Computed values

r2SCAN+rVV10 gives WMo3Te6Se2 [P3m1] a mean W Bader volume of 16.5 Å3, a mean Mo Bader volume of 15.5 Å3, a mean Te Bader volume of 29.5 Å3 and a mean Se Bader volume of 26.0 Å3.
DFT-r2SCAN gives MgAu2Sn [Cmcm] a mean Mg Bader volume of 5.8 Å3, a mean Au Bader volume of 26.0 Å3 and a mean Sn Bader volume of 21.1 Å3.
DFT-r2SCAN gives hexagonal PtY2Si3 [P6/mmm] a mean Y Bader volume of 15.3 Å3, a mean Pt Bader volume of 27.9 Å3 and a mean Si Bader volume of 19.5 Å3.
DFT-r2SCAN predicts that monoclinic CsC3ON3 [P2_1/c] has a mean Cs Bader volume of 37.2 Å3, a mean C Bader volume of 9.9 Å3, a mean O Bader volume of 16.9 Å3 and a mean N Bader volume of 19.7 Å3.
DFT-r2SCAN gives VFeRhIr [I-4m2] a mean V Bader volume of 9.1 Å3, a mean Fe Bader volume of 10.3 Å3, a mean Rh Bader volume of 15.7 Å3 and a mean Ir Bader volume of 18.4 Å3.
r2SCAN+rVV10 predicts that monoclinic Bi7Cs3Se12 [Cm] has a mean Cs Bader volume of 38.7 Å3, a mean Bi Bader volume of 24.1 Å3 and a mean Se Bader volume of 35.3 Å3.
DFT-r2SCAN predicts that tetragonal CuPt6W [P4/mmm] has a mean W Bader volume of 12.2 Å3, a mean Pt Bader volume of 16.0 Å3 and a mean Cu Bader volume of 10.4 Å3.
DFT-r2SCAN predicts that PdGeSbO6 [C2/c] has a mean Pd Bader volume of 12.9 Å3, a mean Ge Bader volume of 6.0 Å3, a mean Sb Bader volume of 8.9 Å3 and a mean O Bader volume of 11.7 Å3.